Formula  Method  Bulk modulus K [GPa]
zinc-blende Sn$_{0.5}$Ge$_{0.5}$  DFT-PBEsol  52